We ran optB88-vdW//rev-vdW-DF2 on Al(CH3)F adsorbed on Mo(110) (remark: the same calculation in rev-vdW-DF2 missed its lab check; some starts fell apart, so it may be short-lived) and found that its formation energy (against Al(s), CH4(g), HF(g) and H2(g)) is -2.29 eV.

When C$_{2}$H$_{5}$ adsorbed on the Ni/Si termination of NiSi(111) is calculated with r2SCAN+rVV10//rev-vdW-DF2 (remark: the same calculation in rev-vdW-DF2 missed its lab check), the formation energy (against CH4(g) and H2(g)) is 0.15 eV.

When a +2 charged peroxide defect (self-trapped holes) in amorphous InGaZnO$_{4}$ (on atoms within a few Å of an O site at the top of the valence band, originally bonded to Zn at 1.87 Å, Zn at 1.90 Å, In at 2.06 Å, Fermi level at the conduction band minimum, against the perfect film) is calculated with HISS (remark: a learned potential made the glass; not checked against measurements, and a related check on crystals missed; one site in one model), the formation energy (charge +2) is 4.76 eV.

When adsorbed TiF$_{2}$ on the Al-terminated γ-TiAl(110) surface is calculated with rev-vdW-DF2 (remark: this method missed its lab check), the formation energy (against Ti(s), HF(g) and H2(g)) is -3.95 eV.

When a Si vacancy near the interface of SiO2 on Si(001) under 1.5% biaxial tension (2.1 Å into the Si from interface 1, at a site bonded to 4 Si, Fermi level at the VBM of Si, against Si) is calculated with HISS (remark: one site in one model; the defect moves or rebonds away from this site; includes a wider rearrangement of the stack; a lower state of another sort isn't counted; not checked against measurements), the formation energy (charge -2) is 5.14 eV.

We ran RPBE//rev-vdW-DF2 on adsorbed Ni(CH$_{2}$CHCH$_{2}$) on NiAl(110) (mixed Al/Ni termination, Al(CH$_{3}$) precoverage 6.4 nm⁻²) (0.94 nm² cell) (remark: the same calculation in rev-vdW-DF2 missed its lab check on clean surfaces; the layer rearranges into a higher form than its reference, and a lower one may exist) and found that its formation energy (against Ni(s), CH4(g) and H2(g)) is 4.94 eV and its change in adsorption energy from the clean surface (positive if weaker) is 1.23 eV.

When an O vacancy capturing one H in amorphous Ga-Zn-O (Ga:Zn = 1:1) (mean over sites, Fermi level at the conduction band minimum, against ½O2 and ½H2) is calculated with r²SCAN (remark: a learned potential made the glass; not checked against measurements; some of its traps are shallow in r2SCAN, and may ionise in a larger cell), the formation energy (charge -1) is 4.58 eV.

We ran DD-PBE0 on N-doped amorphous Ga-Zn-O (one N_O, Ga:Zn = 5:1) (at an O site originally bonded to Ga at 1.85 Å, Ga at 1.85 Å, Ga at 1.89 Å, Fermi level at the conduction band minimum, against ½N2 and ½O2) (remark: a learned potential made the glass; not checked against measurements, and a related check on crystals missed; a single hole may be bound too weakly; one site in one model) and found that its formation energy (charge 0) is 4.76 eV.

When NiOCp adsorbed on Ni(111) is calculated with r2SCAN+rVV10//rev-vdW-DF2 (remark: the same calculation in rev-vdW-DF2 missed its lab check), the formation energy (against Ni(s), CH4(g), H2O(g) and H2(g)) is 5.76 eV.

When one Cl atom replacing one O atom in amorphous In-Ga-Zn oxide (In:Ga:Zn atomic ratio 1:2:1) (at an O site originally bonded to Zn at 1.99 Å, In at 2.16 Å, Ga at 2.18 Å, In at 2.23 Å, Fermi level at the conduction band minimum, against ½Cl2 and ½O2) is calculated with HSE (remark: a learned potential made the glass; not checked against measurements; one site in one model; includes a lasting rearrangement of the glass), the formation energy (charge -1) is 2.14 eV.

We ran RPBE//rev-vdW-DF2 on OCHC(O)O adsorbed on Cu(111) (remark: the same calculation in rev-vdW-DF2 missed its lab check) and found that its formation energy (against H2O(g), CH4(g) and H2(g)) is 4.93 eV.

We ran rev-vdW-DF2 on NH adsorbed on Si-terminated ZrSi2(021) (axes c < a < b) (remark: this method missed its lab check) and found that its formation energy (against NH3(g) and H2(g)) is -1.02 eV.